DFT results

When Zn2HgTe3 (space group P1) (+1.2% uniaxial strain along [001]) is calculated with r2SCAN, the V/N is 27.9 A^3/atom. We ran LDA on SnGe3 (space group P-4m2) (remark: without LO-TO splitting) and found that its ω<sub>max</sub>(Γ) is 263 1/cm. When La<sub>2</sub>Co<sub>2</sub>ZnCd (space group P-3m1, trigonal) is calculated with HSE06 (remark: doubtful: it includes the strain energy of another functional's geometry), the formation enthalpy is 0.25 eV/atom. We ran r2SCAN on InGa<sub>6</sub>Sb<sub>7</sub> (space group R3, rhombohedral) and found that its V/N is 29.7 A^3/atom. When LaScPtPdZn4 (space group Amm2) is calculated with vdW-DF-C09, the electronic density of states near the Fermi level (within about 0.2 eV) is 0.591 states/eV per atom. When CH3N3O2Se (space group P-1) is calculated with HSE06+BSE, the E<sub>b</sub> (lowest direct exciton) is 3.292 eV and the first bright exciton energy E<sub>X</sub> is 3.086 eV. When a sheet of Pb2SeTe (on the lattice of Sn2SeTe) is calculated with sX-LDA, the calculated minimum direct band gap is 0.998 eV. When Li2LuMnSe4 (space group No. 10) is calculated with r2SCAN, the density is 5.649 g/cm³, the nearest-neighbor distance averaged over all atoms is 2.689 Å, the lattice parameter along the a axis is 6.654 Å, the unit cell dimension b is 3.875 Å, the lattice constant c is 6.747 Å and the conventional-cell β is 109.0 degrees. When Sc3O (space group P6322) (+1.5% biaxial strain in the (0001) plane) is calculated with r2SCAN, the lattice parameter along the a axis is 5.734 Å, the lattice constant c is 5.173 Å, the density is 3.402 g/cm³, the nearest-neighbor distance averaged over all atoms is 2.264 Å, the shortest bond length from O to its first coordination sphere is 2.264 Å and the d<sub>max</sub> from O to its first coordination shell is 2.264 Å. When La4GeP2Se (space group P2/m) is calculated with PET-OMat-S (machine-learned potential), the V/N is 28.6 A^3/atom. We ran HISS on TaRuCu4 (space group F-43m) and found that its calculated energy gap is 0.00 eV. When Hf<sub>5</sub>C<sub>4</sub>O (space group R-3m, rhombohedral) is calculated with r2SCAN, the density is 12.79 g/cm³, the nearest-neighbor distance averaged over all atoms is 2.271 Å, the lattice parameter along the a axis is 3.282 Å, the lattice constant c is 39.93 Å and the avg. NN distance at the Hf site (6 neighbors) is 2.317 Å. When PdNi<sub>2</sub>Au<sub>2</sub>In (space group P3m1, trigonal) is calculated with SevenNet-l3i5 (machine-learned potential), the bulk modulus B<sub>0</sub> is 147 GPa. When MnPdSb4 (space group P2/m) (spins up-up-down-down) is calculated with WC (remark: doubtful: it includes the strain energy of another functional's geometry), the energy relative to the ferromagnetically initialized state is 9.767 meV per Mn atom. We ran r2SCAN on Hf4Ni4TlInSb2 (space group I-4) (on the lattice of Hf4Pt4TlInSb2) and found that its nearest-neighbor distance averaged over all atoms is 2.729 Å and its avg. NN distance at the Ni site (8 neighbors) is 2.752 Å. We ran PBEsol on Ni3Pt4Cu (space group P4/mmm) (at 5 GPa) and found that its lattice parameter along the a axis is 2.680 Å, its lattice constant c is 14.14 Å, its density is 16.67 g/cm³, its nearest-neighbor distance averaged over all atoms is 2.585 Å, its shortest bond length from Ni to its first coordination sphere is 2.575 Å and its d<sub>max</sub> from Ni to its first coordination shell is 2.680 Å. When KMnBiCl<sub>6</sub> (space group P312, trigonal) (spin-restricted) is calculated with r2SCAN, the energy relative to the FM-initialized state is 3601 meV per Mn atom. We ran rVV10 on TaNbSe (space group P4mm, tetragonal) (same cell size and shape as TaNbS) and found that its electronic density of states near the Fermi level (within about 0.2 eV) is 0.547 states/eV per atom. We ran sX-LDA on W<sub>2</sub>CoPt<sub>2</sub>Si<sub>4</sub> (space group P3m1, trigonal) and found that its calculated energy gap is 0.00 eV. When H<sub>5</sub>NCl<sub>2</sub> (space group Imm2, orthorhombic) ([010]–[001] shear strain: +5.4%) is calculated with LDA (remark: doubtful), the hole effective mass (harmonic mean over directions) is 1.924 m₀. When NaBaTiBiO6 (space group F-43m, No. 216) is calculated with HSE06, the density is 6.509 g/cm³, the nearest-neighbor distance averaged over all atoms is 2.147 Å, the lattice parameter along the a axis is 8.060 Å and the avg. NN distance at the Ba site (12 neighbors) is 2.850 Å. We ran PET-OMAD-S (machine-learned potential) on Ag<sub>8</sub>Pb (space group I4/mmm, tetragonal) and found that its V/N is 17.8 A^3/atom. We ran PBEsol on Co<sub>2</sub>Ge (dicobalt germanide) (space group P-62m, hexagonal) and found that its magnetic moment per atom is 0.63 μB/atom. When carbon dioxide phase III is calculated with LDA, the electron effective mass is 0.77 m₀. When Cr2Ni3 (space group I4/mmm) (on the lattice of Cr2Rh3) is calculated with PBEsol, the nearest-neighbor distance averaged over all atoms is 2.557 Å and the avg. NN distance at the Ni site (12 neighbors) is 2.626 Å. When MgCoPb (space group P4/nmm, tetragonal) is calculated with PBEsol, the V/N is 18.6 A^3/atom. When HfAl<sub>3</sub>C<sub>2</sub>N<sub>2</sub> (space group C2/m, monoclinic) is calculated with MS-PBEl, the electronic density of states near the Fermi level (within about 0.2 eV) is 0.245 states/eV per atom. When SrInSn<sub>4</sub> (space group Immm, orthorhombic) is calculated with PBEsol, the V/N is 28.3 A^3/atom. We ran r2SCAN on Y<sub>5</sub>BSe<sub>4</sub> (space group I4/m, tetragonal) and found that its electronic density of states near the Fermi level (within about 0.2 eV) is 0.322 states/eV per atom. We ran PBEsol on In<sub>2</sub>Au<sub>2</sub>Al<sub>3</sub>Sb<sub>7</sub> (space group R3m, rhombohedral) and found that its V/N is 30.4 A^3/atom. When Pd3In (space group Pm-3m) is calculated with vdW-DF3-opt1, the electronic density of states near the Fermi level (within about 0.2 eV) is 0.827 states/eV per atom and the average electron speed at the Fermi level is 3.492 10⁵ m/s. When TiIrCuAl5 (space group P3m1) (+2% biaxial strain in the (0001) plane) is calculated with r2SCAN, the V/N is 15.6 A^3/atom.